PET-MAD-S 1.6 (machine-learned potential) gives the (10-10) facet of TaW2 (No. 164) (11.8 Å film) a surface energy of 3.5 J m-2.
WC predicts that a neutral B-on-C antisite (BC) (site 1 of 3) in LiBC5 (No. 38) (28-atom cell, from the pure elements) (remark: doubtful: it includes the strain energy of another functional's geometry) has a defect formation enthalpy ΔH_f of 1.1 eV.